DFT results

- substitutional N on an O site near the amorphous SiO₂/amorphous InGaZnO₄ interface, 2.5 Å into the amorphous InGaZnO4 from interface 1, at a site bonded to 1 Ga + 1 In + 1 Zn: TASK (remark: one site in one model; a metastable level in HSE06; the glass itself may hold the carrier; a nearby site is lower; a lower state of another sort isn't counted; includes a wider rearrangement of the stack; not converged with the cell's size; the same calculation in HSE06 missed its lab check) Et − Ev (+3/+2), a-InGaZnO₄ 0.75 eV